First-principles data

Crystal & System & Functional & C-Cl distance [Å] & C-Br distance [Å] & Br-C-Cl angle [degrees] \\
\hline
gaseous CClBr & name: bromochloromethylene & ωB97X-D3(BJ) & 1.696 & 1.878 & 109 \\